Calculated properties

We ran GGA-PBEsol on the monoclinic Pb3SSe2(010) surface (space group P2_1/m, #11) (slab thickness = 8.5 Å) and found that its electron affinity χ is 3.59 eV.

When Ti substituting for Pd in δ-Pd2Al3 (space group P-3m1) (1 in 18) is calculated with r²SCAN, the substitutional energy is 3.03 eV.

We ran HSE12s on a neutral Ge-on-N antisite (Ge_N) (site 2 of 2) in trigonal Zr8Ge2C3N3 (space group P-3m1, #164) (48-site supercell) and found that its mean density of states in a window of roughly ±0.4 eV centred on EF is 0.261 states/eV per atom.

When rhombohedral strontium hexafluorotitanate (space group R-3m, #166) is calculated with LDA (remark: doubtful: it includes the strain energy of another functional's geometry), the E_f is -3.98 eV per atom.

We ran GAM on the (010) surface of Au3In2Bi (space group Cmcm) (11.5 Å film) and found that its work function is 3.86 eV.

When hexagonal Cu3Ti2Si (space group P6_3/mmc, #194) is calculated with HSE (remark: doubtful: it includes the strain energy of another functional's geometry), the E_f is -0.32 eV per atom.

We ran GGA-PBEsol on tetragonal AlPd2Zr2Sb (space group I-42d, #122) (remark: doubtful) and found that its effective mass of electrons is 0.58 m₀.

When the (100) surface of GaAl4As3Sb2 (space group I-4m2) (8.3 Å film) is calculated with GGA-PBEsol, the calculated VBM–CBM gap is 0.70 eV.